{"compound": "ordered Sn₀.₄₃₇₅Ge₀.₅₆₂₅", "space_group": "Cm", "system": "neutral Ge vacancy (VGe) (site 3 of 9), Sn-rich case, periodic cell with 48 atoms", "method": "vdW-DF3-opt1", "remark": "doubtful: it includes the strain energy of another functional's geometry", "formation energy [eV]": 0.20}
{"compound": "Ga4AlAsSb4", "space_group": "Cm", "system": "neutral Ga vacancy (site 2 of 4), 30-atom cell, from the pure elements", "method": "OFR2", "remark": "doubtful: it includes the strain energy of another functional's geometry", "formation energy [eV]": 2.70}
{"compound": "AgMnBr3", "space_group": "C2/m", "system": "neutral Ag vacancy, 30-atom cell, from the pure elements", "method": "MACE-MPA-0 (machine-learned potential)", "formation energy [eV]": 0.13}
{"compound": "Cs₃Au₂I", "space_group": "P4/mmm", "system": "neutral Au vacancy (VAu), 24-atom supercell, referenced to the pure elements", "method": "MS-B86bl", "remark": "doubtful: it includes the strain energy of another functional's geometry", "formation energy [eV]": 0.48}
{"compound": "sodium sulfite (Na₂SO₃)", "space_group": "P3̄", "system": "neutral Na vacancy (VNa) (site 1 of 3), 36-atom supercell, referenced to the pure elements", "method": "DFT-PBEsol", "formation energy [eV]": 3.50}
{"compound": "Ga₄PAs₂Sb", "space_group": "Pm", "system": "neutral Sb on the As site (SbAs) (site 1 of 2), 32-atom supercell, referenced to the pure elements", "method": "DFT-PBEsol", "formation energy [eV]": 0.53}
{"compound": "Cd₄Zn₃S₅Te₂", "space_group": "R3m", "system": "neutral Te on the Cd site (TeCd) (site 2 of 4), 42-atom supercell, referenced to the pure elements", "method": "r2SCAN+D4", "formation energy [eV]": 3.22}
{"compound": "HfGaS", "space_group": "P4/nmm", "system": "neutral S vacancy (VS), 48-atom supercell, referenced to the pure elements", "method": "PET-OMat-S (machine-learned potential)", "formation energy [eV]": 3.83}
{"compound": "Mg₅AgSn₄", "space_group": "P4/mmm", "system": "neutral H interstitial defect (Hᵢ), 40-atom supercell, referenced to the pure elements", "method": "N12", "remark": "doubtful: it includes the strain energy of another functional's geometry", "formation energy [eV]": 0.83}
{"compound": "Cd₄AsSe₂I", "space_group": "I4̄2m", "system": "neutral I vacancy (VI), 32-atom supercell, referenced to the pure elements", "method": "PET-OMat-S (machine-learned potential)", "formation energy [eV]": 2.17}
{"compound": "Zr₃NO", "space_group": "R3̄", "system": "neutral N vacancy (VN), 30-atom supercell, referenced to the pure elements", "method": "DFT-PBEsol", "formation energy [eV]": 3.78}
{"compound": "Fe₄RhPt", "space_group": "F4̄3m", "system": "neutral Fe on the Rh site (FeRh), 24-atom supercell, referenced to the pure elements", "method": "DFT-r2SCAN", "formation energy [eV]": 0.67}
{"compound": "Mg₉InSn₂", "space_group": "P4/mmm", "system": "neutral interstitial Sn (Snᵢ), 24-atom supercell, referenced to the pure elements", "method": "AM05", "remark": "doubtful: it includes the strain energy of another functional's geometry", "formation energy [eV]": 2.51}
{"compound": "LiBa₄Ta₃O₁₂", "space_group": "Im3̄m", "system": "neutral H interstitial defect (Hᵢ), 40-atom supercell, referenced to the pure elements", "method": "SevenNet-0 (machine-learned potential)", "formation energy [eV]": 0.36}
{"compound": "Zr₂Nb₂CN", "space_group": "P4mm", "system": "neutral C on the N site (CN), 24-atom supercell, referenced to the pure elements", "method": "r2SCAN+SOC", "formation energy [eV]": 0.93}
{"compound": "TaIr2Ga", "space_group": "P4/mmm", "system": "neutral Ta vacancy, 32-atom cell, from the pure elements", "method": "TM", "remark": "doubtful: it includes the strain energy of another functional's geometry", "formation energy [eV]": 3.92}
{"compound": "MgLaSi₂", "space_group": "I4₁/amd", "system": "neutral Mg on the Si site (MgSi) (3-fold site), 32-atom supercell, referenced to the pure elements", "method": "DFT-PBEsol", "formation energy [eV]": 1.08}
{"compound": "ordered Sn₀.₄₃₇₅Ge₀.₃₇₅Si₀.₁₈₇₅", "space_group": "Pm", "system": "neutral Ge on the Si site (GeSi) (site 1 of 3), 32-atom supercell, referenced to the pure elements", "method": "DFT-HSE06", "remark": "doubtful: it includes the strain energy of another functional's geometry", "formation energy [eV]": -0.13}
{"compound": "BaLaTe2", "space_group": "R3m", "system": "neutral La-on-Ba antisite, 28-atom cell, from the pure elements", "method": "DFT-PBEsol", "formation energy [eV]": 0.51}
{"compound": "ScHfGa₆", "space_group": "P4/mmm", "system": "neutral Ga vacancy (VGa) (next to 8 Ga, 2 Hf and 2 Sc), 32-atom supercell, referenced to the pure elements", "method": "DFT-PBEsol", "formation energy [eV]": 0.70}
{"compound": "BaRh2F12", "space_group": "P-1", "system": "neutral F vacancy (site 1 of 6), 30-atom cell, from the pure elements", "method": "SevenNet-0+D3(BJ) (machine-learned potential)", "formation energy [eV]": 1.62}
{"compound": "Zr₃Pt₄Sb₄", "space_group": "I4̄2m", "system": "neutral Sb vacancy (VSb) (8-fold site), 33-atom supercell, referenced to the pure elements", "method": "r2SCAN+D3(BJ)", "formation energy [eV]": 5.01}
{"compound": "VRuCoPt", "space_group": "Pmmm", "system": "neutral Pt vacancy, 32-atom cell, from the pure elements", "method": "r2SCAN+SOC", "remark": "doubtful: it includes the strain energy of another functional's geometry", "formation energy [eV]": 3.52}
{"compound": "TaPt₂S₂Se₄", "space_group": "P3m1", "system": "neutral Ta on the Pt site (TaPt) (next to 3 S and 3 Se), 36-atom supercell, referenced to the pure elements", "method": "vdW-DF-cx", "remark": "doubtful: it includes the strain energy of another functional's geometry", "formation energy [eV]": -1.03}